First-principles data

| Crystal | Symmetry | System | Method | Remark | Result |
|---|---|---|---|---|---|
| ordered Sn0.5Ge0.5Se | - | two-dimensional structure, uniaxially strained by +2% along a shortest lattice vector | DFT-HSE06 | doubtful | ionization potential 5.16 eV |
| V6O7F5 | Amm2 | Amm2 chemical order, 43% hetero-pairs | DFT-r2SCAN | - | density of states within about 0.4 eV of the Fermi level 0.325 states/eV per atom; spin polarisation near the Fermi level 99.99 %; largest spin moment on one atom 1.692 μB |
| intermetallic Au3Ag2Cu2Al2 | P3m1 | at 3 gigapascals | DFT-PBEsol | - | lattice constant a 4.357 Å; lattice constant c 8.151 Å; density 12.24 g/cm³; mean distance to the nearest neighbour 2.611 Å; shortest distance from Cu to its first shell of neighbours 2.520 Å; longest distance from Cu to its first shell of neighbours 3.154 Å |
| PtNi3Ge4 (platinum nickel germanide) | R3 | - | PET-OMat-S (machine-learned potential) | without LO-TO splitting | highest zone-center phonon frequency 210 cm⁻¹ |
| Hf3GeO8 | P-4m2 | - | DFT-HSE06 | - | calculated band gap 2.49 eV |
| intermetallic ZrNbPt2 | Amm2 | - | DFT (LDA) | - | density of states within about 0.2 eV of the Fermi level 0.584 states/eV per atom; mean Fermi velocity 3.721 10⁵ m/s |
| CrTaS4 (chromium tantalum sulfide) | Cmmm | uniaxial strain ε = +0.75% along [010] | DFT-PBEsol | - | net magnetic moment 0.44 μB per atom |
| CrMnTe2 (chromium manganese telluride) | Imm2 | - | MACE-MPA-0 (machine-learned potential) | - | formation energy -0.11 eV per atom |
| Cu2GaAlS4 | I-4 | +1.5% biaxial strain in the (001) plane | DFT-PBE | - | lattice constant a 5.453 Å; lattice constant c 10.44 Å; density 3.767 g/cm³; mean distance to the nearest neighbour 2.311 Å; shortest distance from S to its first shell of neighbours 2.294 Å; strain normal to the (001) plane -1.777 % |
| L12 PdAu3 | Pm-3m | - | DFT (LDA) | - | volume 16.1 Å³ per atom |
| SiSn | P3m1 | - | DFT-PBEsol | - | density 4.563 g/cm³; mean distance to the nearest neighbour 2.516 Å; lattice constant a 4.202 Å; lattice constant c 10.48 Å; mean distance from the Sn site to its 4 nearest neighbours 2.689 Å |
| ordered Mg0.25Cd0.5Zn0.25S | P3m1 | uniaxial strain ε = -1% along [1-100] | DFT-r2SCAN | - | calculated band gap 1.99 eV |
| Mg2H2O3 | - | sheet, +3% biaxial strain in its plane | PET-OMat-S+D3(BJ) (machine-learned potential) | - | lowest optical phonon at the zone centre (negative if imaginary) 137.0 cm⁻¹ |
| IrMoO5 (iridium molybdenum oxide) | Amm2 | +1.2% (001) biaxial strain | DFT-PBEsol | - | volume 13.1 Å³ per atom |
| intermetallic Gd2Au2GaBi | P-6m2 | - | PET-OMat-S (machine-learned potential) | - | elastic constant C44 31.80 GPa |
| intermetallic RuCuAl6 | P-6m2 | at 2.5 gigapascals | DFT-PBEsol | - | volume 14.9 Å³ per atom |